Computed values

GaAs (gallium arsenide), oxygen dopant on an arsenic site; DD-RSH-CAM; d$_{NN}$(O–Ga) at q = +1 2.00 Å; distance of the O atom from the lattice site, charge +1 0.48 Å; d$_{NN}$(O–Ga) at q = 0 1.97 Å; distance of the O atom from the lattice site, charge 0 0.49 Å; d$_{NN}$(O–Ga) at q = -1 1.94 Å; distance of the O atom from the lattice site, charge -1 0.79 Å